## RbGeSbBr$_{6}$ (P312, trigonal), (11-20) surface plane, film thickness 7.2 Å
PBEsol+D3(BJ) results
EA: 3.4 eV

## SrNiSiN (P4/nmm), (100) surface, 5.6 Å film
PBEsol+DMFT results
calculated energy gap: 0.0 eV

## paramontroseite VO$_{2}$, (1 0 0) surface plane, film thickness 13.9 Å
WC results
DOS within ~0.2 eV of E$_{F}$: 0.386 states/eV per atom
spin polarisation near the Fermi level: 99.64 %
largest on-site spin moment: 1.120 μB

## stannite Cu$_{2}$CdSiTe$_{4}$, Zn$_\text{Cu}$ center, 1/8 substitution
AM05 results
remark: doubtful: it includes the strain energy of another functional's geometry
substitutional energy: 0.1 eV

## RhPt$_{2}$Zn$_{4}$ (I4/mmm, tetragonal), neutral Va$_\text{Zn}$ center, 28-atom cell, chemical potentials of the pure elements
LDA results
remark: doubtful: it includes the strain energy of another functional's geometry
formation energy E$_{f}$: 2.5 eV

## RuRhPtAl$_{3}$ (Amm2, orthorhombic)
r²SCAN results
atomic volume: 13 A^3/atom

## Mo$_{3}$WOs$_{2}$Te$_{8}$ (P1, triclinic)
PET-OMAD-S (machine-learned potential) results
ΔE$_{f}$: -0.1 eV/atom

## ZnSnO$_{3}$ (R-3c, rhombohedral)
DD-r2SCANH results
median optical excitation energy: 11.47 eV